Calculated properties

| formula | space group | system | theory | remark | density of electronic states g(E) within roughly 0.4 eV on either side of the Fermi level [states/eV per atom] |
|---|---|---|---|---|---|
| RuNiAl3 | No. 107 | neutral aluminum-on-nickel antisite, calculated in a cell of 25 atoms | r2SCAN meta-GGA | - | 0.194 |
| Ti3MoSi8 | C2 | - | DFT (PBE) | - | 0.424 |
| Hf4S2Se3Te3 | No. 156 | neutral tellurium-on-selenium antisite (site 2 of 3), calculated in a cell of 36 atoms | optB88-vdW | - | 0.212 |
| Ga3AsSb2 | No. 156 | neutral gallium self-interstitial, calculated in a cell of 24 atoms | DFT (PBE) | - | 0.125 |
| strontium digallide | No. 191 | tantalum at the strontium position, on 1 of 8 sublattice sites | vdW-DF2 | - | 0.453 |
| PtNiCuAl3 | No. 160 | germanium at the nickel position, on 1 of 4 sublattice sites | DFT (PBEsol) | - | 0.440 |
| TaW3Se8 | No. 187 | phosphorus at the selenium position (site 2 of 4), 12.5% P doping | SCAN | doubtful | 0.363 |
| ScAl | No. 166 | neutral scandium-on-aluminum antisite, +4.5% biaxial strain in the (111) plane, 32-atom supercell | DFT (PBEsol) | - | 0.711 |
| Al4N3As | No. 38 | - | DFT (PBEsol) | - | 0.103 |
| TiMoCo | No. 46 | platinum at the cobalt position, on 1 of 8 sublattice sites | DFT (PBE) | - | 1.062 |
| SnSi3CGe3 | No. 156 | neutral carbon-on-silicon antisite (site 1 of 3), calculated in a cell of 32 atoms | DFT (PBE) | - | 0.081 |
| TaNbS3Se | No. 156 | antimony at the niobium position, on 1 of 4 sublattice sites | DFT-LDA | - | 0.538 |
| AgAl6 | No. 12 | neutral missing aluminum atom (next to 1 Ag and 11 Al), calculated in a cell of 28 atoms | AM05 | - | 0.418 |
| Ti4VCrC4 | No. 2 | - | DFT-LDA | - | 0.550 |
| ZrNb2CN2 | No. 12 | scandium at the zirconium position, on 1 of 5 sublattice sites | DFT (PBEsol) | - | 0.387 |
| Ta2AsP | No. 187 | - | DFT (PBEsol) | - | 0.178 |